First-principles data

Task: estimate the PBEsol with spin-orbit coupling result for a CuInP2S6-type monolayer of CuInP2S6 in its polar form (the polar form is taken with its dipole pointing up, doped by two symmetric gates, carriers at 300 K, atoms held fixed, steps are vacuum above minus below, each extrapolated to the plane midway between the outermost atoms) (remark: not checked against measurements).
Answer: electrostatic potential step with 10×10¹³ holes per cm² 468.0 mV, electrostatic potential step with 3×10¹³ holes per cm² 452.3 mV, electrostatic potential step with 1×10¹³ holes per cm² 433.8 mV, electrostatic potential step with no carriers 415.7 mV, electrostatic potential step with 1×10¹³ electrons per cm² 407.3 mV and electrostatic potential step with 3×10¹³ electrons per cm² 391.0 mV